Simulation summary

crystal	symmetry	system	method	rigid decohesion energy at an opening of 0.25 Å [J/m²]	rigid decohesion energy at an opening of 0.45 Å [J/m²]	rigid decohesion energy at an opening of 0.55 Å [J/m²]	rigid decohesion energy at an opening of 0.65 Å [J/m²]	rigid decohesion energy at an opening of 0.9 Å [J/m²]	rigid decohesion energy at an opening of 1.4 Å [J/m²]
cubic Cu	Fm-3m	cleavage fracture on a (100) plane decorated with Se_Cu substitutional defects, 3.92 Se atoms/nm² (1 per 4 primitive surface cells), charge-neutral supercell, cleaved between atomic layers 1.79 Å apart	DFT (r2SCAN)	0.194	0.493	0.657	0.821	1.205	1.782